Task: estimate the r²SCAN+rVV10 result for Cs5Pd2Pb10 [Amm2] (no spin).
Answer: density 7.40 g/cm³, cohesive energy 2.85 eV/atom and states at Fermi level 0.421 per eV per atom

Q: What does r²SCAN give for Ca2SiB2O7 [P-42_1m]?
A: The density is 3.31 g/cm³, the energy above competing phases is -1 meV/atom and the cohesive energy is 6.50 eV/atom.

Task: estimate the r²SCAN+rVV10 result for Nb3TeSe2Cl3 [Cm].
Answer: density 5.60 g/cm³, energy above competing phases 34 meV/atom and cohesive energy 4.77 eV/atom

Q: What does GGA-PBE give for La4Mn2P2O5 [R-3m]?
A: The density is 5.86 g/cm³, the energy above competing phases is 49 meV/atom and the cohesive energy is 6.09 eV/atom.

Task: estimate the r²SCAN result for RbFeO2 [P212121].
Answer: density 4.27 g/cm³, energy above competing phases -102 meV/atom and cohesive energy 4.56 eV/atom

Q: What does r²SCAN give for NaLiV2O6 [C2] (no spin)?
A: The density is 2.88 g/cm³ and the cohesive energy is 5.41 eV/atom.

Task: estimate the r²SCAN+U result for NaLaNiRuO6 [Pc].
Answer: density 5.99 g/cm³ and states at Fermi level 0.39 per eV per atom

Q: What does r²SCAN+rVV10 give for Cs3Ra2SbBr4 [R-3m]?
A: The density is 4.62 g/cm³, the energy above competing phases is 32 meV/atom and the cohesive energy is 3.32 eV/atom.

Task: estimate the r²SCAN result for Ta2W3N4 [P6_3/mmc].
Answer: density 16.14 g/cm³, energy above competing phases 117 meV/atom, cohesive energy 7.26 eV/atom and states at Fermi level 0.26 per eV per atom

Task: estimate the r²SCAN result for CsGaO2 [I-42d].
Answer: density 5.48 g/cm³, energy above competing phases 12 meV/atom and cohesive energy 4.28 eV/atom

Task: estimate the r²SCAN+rVV10 result for CsMn4AsTe3 [Cmcm].
Answer: density 4.54 g/cm³ and cohesive energy 3.48 eV/atom

Task: estimate the r²SCAN result for hexagonal OsB.
Answer: density 16.18 g/cm³, cohesive energy 7.42 eV/atom and states at Fermi level 0.24 per eV per atom